{"formula": "ZrTiMo2Si2", "sg": "P4mm", "xc": "PBEsol", "volume [Å³ per atom]": 16.0}
{"formula": "ScTaO4", "sg": "C2/c", "case": "biaxial ε∥ = -3.6%, (001) plane", "xc": "r2SCAN", "remark": "without LO-TO splitting", "highest zone-center phonon frequency [cm⁻¹]": 860}
{"formula": "Cs2Li2TiTe4", "sg": "C222", "xc": "MACE-MPA-0 (machine-learned potential)", "bulk modulus [GPa]": 15}
{"formula": "Si2Sb2TeSe5", "sg": "P1", "xc": "rVV10", "hole mass (harmonic mean over directions) [m_e]": 0.330, "shear modulus (Hill average) [GPa]": 14.03, "Young's modulus (Hill average) [GPa]": 36.28, "highest zone-centre vibration of the computed cell [cm⁻¹]": 501.4, "energy of mixing from SiSbTe3 and SiSbSe3 in the R-3 structure [meV/atom]": 3.250, "Poisson's ratio (Hill average)": 0.293}
{"formula": "AlGaSnI6", "sg": "R3", "case": "+1% uniaxial deformation along [1-100], cell otherwise fixed", "xc": "rVV10", "remark": "without LO-TO splitting", "highest zone-center phonon frequency [cm⁻¹]": 347}
{"formula": "V3B4", "sg": "Immm", "case": "+2% uniaxial strain along [100]", "xc": "PBEsol", "remark": "without LO-TO splitting", "highest zone-center phonon frequency [cm⁻¹]": 913}
{"formula": "Mg4Hg2TeS5", "sg": "P1", "xc": "HSE06", "formation energy [eV per atom]": -1.04}
{"formula": "SiGe", "sg": "P4322", "xc": "WC", "theoretical band gap [eV]": 0.40, "expt.": "Si0.5Ge0.5 (alloy, amorphous): optical gap 1.43 eV (film, hydrogenated a-Si,Ge:H, about 50 at.% Ge, magnetron sputtered, Tauc plot)"}
{"formula": "Ga4PSb3", "sg": "Cmmm", "xc": "HSE06", "remark": "doubtful: it includes the strain energy of another functional's geometry", "formation energy [eV per atom]": 0.07}
{"formula": "SrCaIn4O8", "sg": "F-43m", "case": "in the unit cell of SrCaSc4O8", "xc": "r²SCAN+D3(BJ)-ATM", "lowest optical phonon at the zone centre (negative if imaginary) [cm⁻¹]": 84.27, "mean electronic relative permittivity": 3.685, "long-wavelength refractive index (mean over directions)": 1.920, "birefringence (extraordinary less ordinary index)": 0.000}
{"formula": "Li2SnN2", "sg": "P-3m1", "xc": "HSE06", "theoretical band gap [eV]": 3.20}
{"formula": "MgHg3S4", "sg": "C2/m", "xc": "r²SCAN+rVV10+SOC", "theoretical band gap [eV]": 0.82}